Calculated properties

| Compound | Symmetry | System | Method | Remark | Defect formation enthalpy ΔH_f [eV] |
|---|---|---|---|---|---|
| Ti3TaAl2N2 | P3m1 | neutral Al vacancy (next to 6 Al and 6 Ti), 32-atom cell, from the pure elements | PBEsol | - | 3.30 |
| HfCoAl | No. 157 | neutral Hf on the Co site (9-fold site), 27-atom cell, from the pure elements | MACE-MPA-0 (machine-learned potential) | - | 2.83 |
| ordered Hg0.375Zn0.625Te | No. 8 | neutral vacant Te site (site 3 of 6), 32-atom cell, from the pure elements | PET-OMat-S+D3(BJ) (machine-learned potential) | - | 3.04 |
| ordered Rb2S0.5Se0.5 | No. 123 | neutral S on the Se site, 48-atom cell, from the pure elements | SOGGA11 | doubtful: it includes the strain energy of another functional's geometry | 0.20 |
| Cd2HgSe3 | No. 8 | neutral Se interstitial, 30-atom cell, from the pure elements | HSE06 | doubtful: it includes the strain energy of another functional's geometry | 1.55 |
| Y3SeS2 | No. 164 | neutral vacant Se site, 24-atom cell, from the pure elements | rev-vdW-DF2 | doubtful: it includes the strain energy of another functional's geometry | 3.92 |
| Mo3S3Br | No. 148 | neutral Br on the Mo site, 28-atom cell, from the pure elements | r²SCAN | - | 4.52 |
| Na2CdSnO4 | No. 10 | neutral Sn on the Cd site, 32-atom cell, from the pure elements | PBEsol | - | 0.65 |
| NbPdGe | No. 189 | neutral Nb on the Pd site, 27-atom cell, from the pure elements | HSE06 | doubtful: it includes the strain energy of another functional's geometry | -0.20 |
| Zr4InC2S | No. 187 | neutral vacant Zr site (site 1 of 2), 32-atom cell, from the pure elements | HSE06 | doubtful: it includes the strain energy of another functional's geometry | 5.05 |
| Sc4GeO8 | No. 12 | neutral vacant O site (next to 2 Ge and 1 Sc), 26-atom cell, from the pure elements | r2SCAN+D3(BJ)-ATM | doubtful: it includes the strain energy of another functional's geometry | 4.73 |
| Ti5Sn4 | No. 193 | neutral vacant Ti site (7-fold site), 36-atom cell, Ti-rich | r²SCAN | - | 1.37 |